Calculated properties

Compound & Symmetry & System & Method & Remark & Result \\
\hline
BeCu$_2$I$_4$ & I$\bar{4}$2m & - & MACE-MPA-0 (machine-learned potential) & - & volume 30.6 Å^3/atom \\
PbSe$_2$Sn$_2$Te & P3m1 & - & r²SCAN & - & volume 29.6 Å^3/atom \\
O$_6$Se$_2$Sn & P2$_1$/c & ε$_{biax}$ = +2.4% in the (100) plane & r²SCAN & without LO-TO splitting & ω$_{max}$(Γ) 880 cm^-1 \\
H$_6$LuRh & R$\bar{3}$m & - & r²SCAN & without LO-TO splitting & ω$_{max}$(Γ) 2089 cm^-1 \\
KMgCuSe2 & P2/c & - & HSE & - & computed band gap E$_g$ 3.27 eV \\
Li$_2$O$_4$RhTl & P2/m & - & GGA-PBEsol & - & electron band mass 0.97 m0 \\
ordered Cd$_{0.25}$Hg$_{0.75}$S$_{0.25}$Se$_{0.25}$Te$_{0.5}$ & Amm2 & - & SCAN & doubtful: it includes the strain energy of another functional's geometry & E$_{form}$ -0.26 eV atom⁻¹ \\
Cd$_3$HgTe$_6$Zn$_2$ & P3m1 & at 1 GPa & Stillinger-Weber (force field) & - & frequency of the lowest Γ-point optical mode (negative values denote imaginary frequencies) 23.26 cm^-1 \\